Calculated properties

With r2SCAN+rVV10, we obtain for Mo self-diffusion along the coincidence interface of Mo(110) with two sheets of graphene (16:22 coincidence cell, 6.2° rotation, graphene strained -0.1% and -2.6%) (remark: the same calculation in r2SCAN missed its lab check; an idealized interface) a migration barrier of the Mo vacancy (along [-111]) of 1.73 eV, a migration barrier of the Mo vacancy (along [1-12]) of 1.73 eV, a migration barrier of the Mo self-interstitial (along [-111]) of 0.79 eV and a migration barrier of the Mo self-interstitial (along [1-12]) of 0.79 eV.